Calculated properties

When tantalum(III) chloride (space group C2/m, monoclinic) is calculated with optB88-vdW, the spin moment of Ta is 0.00 μB.
When TaMn2 (space group P63/mmc, hexagonal) is calculated with BLYP, the spin moment of Ta is 0.03 μB and the spin moment of Mn is 1.06 μB.